Computed values

Calculations on Zr2Ge (P4/nmm) with r²SCAN yield a calculated band gap of 0.00 eV. Calculations on HfPdGe (P-6m2) with SCAN yield a calculated band gap of 0.00 eV. With r²SCAN, we obtain for LaZnGa3 (I4mm) a calculated band gap of 0.00 eV. Calculations on Cs3ScF6 (tricesium hexafluoroscandate) (I4/m) with EV93 yield a calculated band gap of 7.12 eV. With PBE0, we obtain for B2PN (R3m) a calculated band gap of 1.90 eV. Calculations on SrAg2P2 (I4/mmm) with HISS yield a calculated band gap of 0.00 eV. With BLYP, we obtain for NbVBr6 (I4/mmm) a calculated band gap of 0.00 eV. With DD-r²SCANH, we obtain for Sr3Zn3BiAs2H3 (R3) (pressure: 10 GPa) a calculated band gap of 1.89 eV. With HSE, we obtain for LiO8 (Cm) (pressure: 3 GPa) (remark: doubtful: it relaxed to a cell whose proportions differ from the given one's by over 8%) a calculated band gap of 0.00 eV. Calculations on MnAlPb (I4mm) with LDA (remark: doubtful: it relaxed to a cell whose proportions differ from the given one's by over 8%) yield a calculated band gap of 0.00 eV. Calculations on WMoSn (I4/mmm) (biaxially strained by +1% in the (001) plane) with HSE12s yield a calculated band gap of 0.00 eV. With optB86b-vdW, we obtain for Ta2TiN3 (Amm2) a calculated band gap of 0.00 eV. Calculations on Ag2CdSiSe3Te (Cm) with DD-r²SCANH yield a calculated band gap of 1.37 eV. Calculations on SnBr2 (tin dibromide) (C2/m) (pressure: 8 GPa) with HSE yield a calculated band gap of 1.47 eV. In experiments on SnBr2 (Pnma) at ambient pressure, the band gap is 3.4 eV. Calculations on Sb4Se3 (R-3m) ([1-100] axis strained uniaxially by +2%) with r²SCAN+D3(BJ) yield a calculated band gap of 0.00 eV. Calculations on MgZrTiO5 (Cmc21) (at 8 GPa) with HISS yield a calculated band gap of 5.93 eV. Calculations on KZn2AlO4 (I-42m) with LC-ωPBE yield a calculated band gap of 9.07 eV. Calculations on Hf2ZrSe4Te2 (P3m1) with HSE12 (remark: doubtful) yield a calculated band gap of 0.23 eV. With HSE06+D3(BJ), we obtain for CdI2-type hafnium(IV) sulfide ([11-20] axis strained uniaxially by +0.75%) a calculated band gap of 1.85 eV. When unstrained HfS2 (P-3m1) is measured, the band gap is 2.0 eV (indirect). With DD-RSH-CAM+SOC, we obtain for Pb4GeS4Se (R3m) a calculated band gap of 0.44 eV. With r²SCAN0, we obtain for Cs3RbAu2P2 (Pm) (biaxially strained by -3% in the (001) plane) a calculated band gap of 2.02 eV. Calculations on CdZn3SSe3 (P3m1) (keeping the MgZn3SSe3 lattice) with GGA-PBEsol yield a calculated band gap of 0.86 eV. With r²SCAN, we obtain for KIF6 (R-3) a calculated band gap of 4.22 eV. Calculations on Ca3PBr3 (Pm-3m) with HSEsol yield a calculated band gap of 2.48 eV.